compound  space group  method  remark  result  expt.
cubic C$_{4}$Ti$_{3}$V  Pm-3m, No. 221  PET-OMAD-S (machine-learned potential)  -  shear modulus (Hill average) 155.0 GPa; Young's modulus (Hill average) 386.9 GPa; highest zone-centre vibration of the computed cell 617.7 cm⁻¹; energy of mixing from TiC and VC in the Fm-3m structure -6.771 meV/atom; Poisson's ratio (Hill average) 0.248; longitudinal speed of sound in a polycrystal 9.386 km/s  -
La5YAu4Li2  I4mm  MACE-MPA-0 (machine-learned potential)  -  shear modulus (Hill average) 15.19 GPa; Young's modulus (Hill average) 40.72 GPa; elastic constant C11 73.33 GPa; elastic constant C12 30.40 GPa; elastic constant C13 32.25 GPa; elastic constant C33 51.93 GPa  -
tetragonal Ge$_{3}$S$_{8}$Si  I-42m, No. 121  HSE06+D3(BJ)  -  shear modulus (Hill average) 21.99 GPa; Young's modulus (Hill average) 55.12 GPa; highest zone-centre vibration of the computed cell 599.9 cm⁻¹; energy of mixing from GeS2 and SiS2 in the P42/nmc structure -0.450 meV/atom; Poisson's ratio (Hill average) 0.253  -
La4O4TeS  Cmmm  PET-OMAD-S (machine-learned potential)  -  shear modulus (Hill average) 31.40 GPa; Young's modulus (Hill average) 80.79 GPa; highest zone-centre vibration of the computed cell 516.9 cm⁻¹; energy of mixing from La2O2Te and La2O2S in the I4/mmm structure 9.703 meV/atom; Poisson's ratio (Hill average) 0.286; longitudinal speed of sound in a polycrystal 4.060 km/s  -
NaZnAsO4  I-4  DFT-PBEsol  -  shear modulus (Hill average) 16.71 GPa; Young's modulus (Hill average) 45.09 GPa; elastic constant C11 80.19 GPa; elastic constant C12 38.36 GPa; elastic constant C13 42.31 GPa  -
Cd₂Zn₂SSeTe₂  Fmm2  Stillinger-Weber (force field)  -  shear modulus (Hill average) 27.07 GPa; Young's modulus (Hill average) 70.50 GPa; highest zone-centre vibration of the computed cell 402.6 cm⁻¹; energy of mixing from Cd4SSeTe2 and Zn4SSeTe2 in the I-42m structure 11.58 meV/atom; Poisson's ratio (Hill average) 0.302; longitudinal speed of sound in a polycrystal 4.164 km/s  -
tetragonal CuPtW  P4/nmm, No. 129  PET-OMat-S (machine-learned potential)  -  shear modulus (Hill average) 85.51 GPa; Young's modulus (Hill average) 226.6 GPa; elastic constant C11 397.4 GPa; elastic constant C12 126.8 GPa; elastic constant C13 159.8 GPa; elastic constant C33 273.9 GPa  -
AuCuIn4  I422  PET-OMat-S (machine-learned potential)  -  shear modulus (Hill average) 4.40 GPa; Young's modulus (Hill average) 12.90 GPa; elastic constant C11 75.03 GPa; elastic constant C12 47.80 GPa; elastic constant C13 57.99 GPa; elastic constant C33 79.41 GPa  -
β-BeO  -  DFT-PBEsol  -  shear modulus (Hill average) 128.4 GPa; Young's modulus (Hill average) 318.4 GPa; elastic constant C11 330.5 GPa; elastic constant C12 135.3 GPa; elastic constant C13 115.3 GPa  BeO (P63mc): Young's modulus 310 GPa (ceramic, 98% BeO); BeO (bromellite, P63mc): shear modulus 161.8 GPa (ultrasonic)
monoclinic AsSbTe$_{3}$  Cm, No. 8  rVV10  -  shear modulus (Hill average) 16.67 GPa; Young's modulus (Hill average) 41.66 GPa; Poisson's ratio (Hill average) 0.250  -
cubic KPSr  F-43m, No. 216  SevenNet-l3i5 (machine-learned potential)  -  shear modulus (Hill average) 11.49 GPa; Young's modulus (Hill average) 30.12 GPa; elastic constant C11 49.66 GPa; elastic constant C12 14.98 GPa; elastic constant C44 8.67 GPa; Poisson's ratio (Hill average) 0.311  -
monoclinic AlInNb$_{2}$O$_{8}$  P2, No. 3  SevenNet-l3i5+D3(BJ) (machine-learned potential)  -  shear modulus (Hill average) 61.06 GPa; Young's modulus (Hill average) 165.1 GPa; highest zone-centre vibration of the computed cell 800.1 cm⁻¹; energy of mixing from InNbO4 and AlNbO4 in the P2/c structure 28.21 meV/atom; Poisson's ratio (Hill average) 0.352; longitudinal speed of sound in a polycrystal 6.935 km/s  -
tetragonal Ir$_{3}$LiTi$_{2}$  P4/mmm, No. 123  SevenNet-l3i5 (machine-learned potential)  -  shear modulus (Hill average) 58.91 GPa; Young's modulus (Hill average) 163.0 GPa; elastic constant C11 257.5 GPa; elastic constant C12 212.7 GPa; elastic constant C13 210.9 GPa; elastic constant C33 325.8 GPa  -
rhombohedral OSc$_{2}$Sn  R-3m, No. 166  SevenNet-0 (machine-learned potential)  -  shear modulus (Hill average) 39.92 GPa; Young's modulus (Hill average) 108.5 GPa; elastic constant C11 178.3 GPa; elastic constant C12 97.24 GPa; elastic constant C13 108.1 GPa; elastic constant C33 168.1 GPa  -
monoclinic Ag$_{2}$CrInO$_{4}$  C2/m, No. 12  DFT (r2SCAN)  not the ground state  shear modulus (Hill average) 37.73 GPa; Young's modulus (Hill average) 104.0 GPa; highest zone-centre vibration of the computed cell 661.3 cm⁻¹; largest spin moment on one atom 2.628 μB; Poisson's ratio (Hill average) 0.378; longitudinal speed of sound in a polycrystal 5.255 km/s  -
NbHfYO₆  P3̄1c  SevenNet-0 (machine-learned potential)  -  shear modulus (Hill average) 60.14 GPa; Young's modulus (Hill average) 157.9 GPa; elastic constant C11 259.1 GPa; elastic constant C12 131.7 GPa; elastic constant C13 99.78 GPa; elastic constant C33 149.9 GPa  -
CsRb3TlBr5  P1  HSE12s  -  shear modulus (Hill average) 6.31 GPa; Young's modulus (Hill average) 16.19 GPa; highest zone-centre vibration of the computed cell 99.36 cm⁻¹; energy of mixing from Cs4TlBr5 and Rb4TlBr5 in the I4 structure 3.608 meV/atom; Poisson's ratio (Hill average) 0.284; longitudinal speed of sound in a polycrystal 2.325 km/s  -
rhombohedral CGePb$_{2}$  R3m, No. 160  PET-OMAD-S (machine-learned potential)  -  shear modulus (Hill average) 20.11 GPa; Young's modulus (Hill average) 53.66 GPa; elastic constant C11 74.99 GPa; elastic constant C12 37.14 GPa; elastic constant C13 41.32 GPa; elastic constant C33 100.9 GPa  -
cubic BiDy$_{4}$Pt$_{4}$Sb$_{3}$  P-43m, No. 215  PET-OMat-S (machine-learned potential)  -  shear modulus (Hill average) 49.92 GPa; Young's modulus (Hill average) 128.3 GPa; highest zone-centre vibration of the computed cell 162.4 cm⁻¹; energy of mixing from DyPtSb and DyPtBi in the F-43m structure 2.043 meV/atom; Poisson's ratio (Hill average) 0.285; longitudinal speed of sound in a polycrystal 3.823 km/s  -
CoCuAl2  Cmme  PET-OMat-S (machine-learned potential)  -  shear modulus (Hill average) 75.21 GPa; Young's modulus (Hill average) 191.9 GPa; Poisson's ratio (Hill average) 0.276; longitudinal speed of sound in a polycrystal 6.446 km/s; transverse speed of sound in a polycrystal 3.586 km/s; elastic Debye temperature 512.0 K  -
Al4InP4Sb  I-4  PET-MAD-S 1.6 (machine-learned potential)  -  shear modulus (Hill average) 38.35 GPa; Young's modulus (Hill average) 96.87 GPa; elastic constant C11 110.4 GPa; elastic constant C12 41.96 GPa; elastic constant C13 51.34 GPa; elastic constant C33 102.8 GPa  -
K6PbGeSe6  Cm  PET-MAD-S 1.6 (machine-learned potential)  -  shear modulus (Hill average) 9.87 GPa; Young's modulus (Hill average) 24.91 GPa; highest zone-centre vibration of the computed cell 290.4 cm⁻¹; energy of mixing from K3GeSe3 and K3PbSe3 in the C2/m structure -6.766 meV/atom; Poisson's ratio (Hill average) 0.262; longitudinal speed of sound in a polycrystal 2.965 km/s  -
tetragonal MoNTi  P4/nmm, No. 129  PET-OMat-S (machine-learned potential)  -  shear modulus (Hill average) 120.1 GPa; Young's modulus (Hill average) 308.6 GPa; elastic constant C11 370.8 GPa; elastic constant C12 137.8 GPa; elastic constant C13 169.0 GPa; elastic constant C33 489.8 GPa  -
tetragonal GaNi$_{2}$Pt  I-4m2, No. 119  MACE-MPA-0 (machine-learned potential)  -  shear modulus (Hill average) 60.71 GPa; Young's modulus (Hill average) 164.5 GPa; elastic constant C11 249.8 GPa; elastic constant C12 157.8 GPa; elastic constant C13 167.7 GPa; elastic constant C33 219.8 GPa  -
tetragonal AlGaHf  P4/nmm, No. 129  MACE-MPA-0 (machine-learned potential)  -  shear modulus (Hill average) 61.96 GPa; Young's modulus (Hill average) 156.6 GPa; elastic constant C11 188.0 GPa; elastic constant C12 110.9 GPa; elastic constant C13 45.84 GPa; elastic constant C33 213.6 GPa  -
Co2Sn3Si  Pn-3m  PET-OMAD-S (machine-learned potential)  -  shear modulus (Hill average) 45.89 GPa; Young's modulus (Hill average) 121.6 GPa; highest zone-centre vibration of the computed cell 252.5 cm⁻¹; Poisson's ratio (Hill average) 0.325; longitudinal speed of sound in a polycrystal 4.710 km/s; transverse speed of sound in a polycrystal 2.399 km/s  -
tetragonal AuBaSnZn$_{2}$  I4mm, No. 107  SevenNet-l3i5 (machine-learned potential)  -  shear modulus (Hill average) 10.65 GPa; Young's modulus (Hill average) 29.74 GPa; elastic constant C11 72.17 GPa; elastic constant C12 29.45 GPa; elastic constant C13 43.34 GPa; elastic constant C33 56.26 GPa  -
trigonal S$_{4}$Se$_{6}$SiSn$_{4}$  P3m1, No. 156  rVV10  -  shear modulus (Hill average) 18.06 GPa; Young's modulus (Hill average) 46.35 GPa; elastic constant C11 100.7 GPa; elastic constant C12 35.27 GPa; elastic constant C13 17.63 GPa  -
tetragonal In$_{2}$ScZn  P4/mmm, No. 123  PET-OMat-S (machine-learned potential)  -  shear modulus (Hill average) 32.63 GPa; Young's modulus (Hill average) 83.21 GPa; elastic constant C11 104.8 GPa; elastic constant C12 46.33 GPa; elastic constant C13 37.91 GPa; elastic constant C33 101.4 GPa  -
K2MgSnTe4  I-42m  PET-OMAD-S (machine-learned potential)  -  shear modulus (Hill average) 12.72 GPa; Young's modulus (Hill average) 31.72 GPa; elastic constant C11 37.50 GPa; elastic constant C12 15.22 GPa; elastic constant C13 8.03 GPa; elastic constant C33 50.92 GPa  -
orthorhombic Al$_{2}$Te$_{3}$  Imm2, No. 44  PET-OMAD-S (machine-learned potential)  -  shear modulus (Hill average) 20.47 GPa; Young's modulus (Hill average) 48.71 GPa; Poisson's ratio (Hill average) 0.190; longitudinal speed of sound in a polycrystal 3.379 km/s; transverse speed of sound in a polycrystal 2.090 km/s; elastic Debye temperature 218.6 K  -
Zn2HfO4  C2/m  MACE-MPA-0 (machine-learned potential)  -  shear modulus (Hill average) 41.57 GPa; Young's modulus (Hill average) 112.1 GPa; Poisson's ratio (Hill average) 0.348; longitudinal speed of sound in a polycrystal 5.154 km/s; transverse speed of sound in a polycrystal 2.488 km/s; elastic Debye temperature 352.4 K  -